formula & space group & functional & enthalpy of formation [eV per atom] \\
\hline
MgLa$_{2}$CoCd & #123 & PBEsol & -0.16 \\
KH$_{2}$PO$_{3}$Te & #8 & PBEsol & -1.44 \\